First-principles data

Calculations on V_Si near the interface of a pseudomorphic Si0.75Ge0.25 epilayer on Si(001) (at a depth of 3.4 Å in the Si from interface 1) with HSE06 (remark: one site in one model; one charge is only metastable; a nearby site is lower; a lower state of another sort isn't counted; this method missed its lab check) yield a +1/0 trap level above the Si0.75Ge0.25 valence band edge of -0.10 eV. With HSE06, we obtain for a regular Si-Si bond with added H and OH near the interface of SiO2 on Si0.75Ge0.25(001) strained to Si (1.6 Å into the Si0.75Ge0.25 from interface 1) (remark: one site in one model; one charge is only metastable; a lower structure may be missing; its depth differs with its charge; this method missed its lab check) a +2/+1 trap level above the Si0.75Ge0.25 valence band edge of -0.02 eV, a +2/0 trap level above the Si0.75Ge0.25 valence band edge of -0.32 eV and a +1/0 trap level above the Si0.75Ge0.25 valence band edge of -0.61 eV.